First-principles data

At the HSE06 level, GaRbSe$_{2}$ [C2/c, no. 15] shows a theoretical minimum direct energy gap of 2.92 eV and a theoretical E$_{gap}$ with SO coupling of 2.89 eV.
At the r2SCAN level, CoIr4 [P63/mmc] shows a bulk modulus K of 337 GPa.
According to HSE06, Ta$_{2}$FeZn$_{3}$N$_{6}$ [P2$_{1}$, no. 4] has a theoretical minimum direct energy gap of 2.34 eV and a theoretical E$_{gap}$ with SO coupling of 2.24 eV.
At the r2SCAN level, PtGeSi [F$\bar{4}$3m, no. 216] shows a formation energy of -0.32 eV per atom.
According to r2SCAN, In2V2O7 [Fd-3m] has a volume per atom of 10.8 Å³ per atom.
According to r2SCAN, Hf$_{3}$B$_{2}$Te [P6$_{3}$/mmc, no. 194] has a ρ of 11.10 g/cc, an E$_{compound}$ − E$_{competing}$ phases of 89 meV per atom, an atomization energy per atom of 6.38 eV per atom and a total DOS at the Fermi energy of 0.25 per eV per atom.
At the r2SCAN level, Pd$_{15}$La$_{4}$K [P4/mmm, no. 123] shows a shear modulus of 41 GPa and a Young's modulus E of 108 GPa.
According to HSE06, cubic diamond (carbon) has a theoretical minimum direct energy gap of 7.03 eV, a ρ of 3.58 g/cc and an E$_{compound}$ − E$_{competing}$ phases of 63 meV per atom. As measured, it has a smallest direct gap of 7.4 eV (diamond, single crystal, 300 K, type IIa, optical) and a density of 3.516 g/cm³ (diamond, 293 K, X-ray).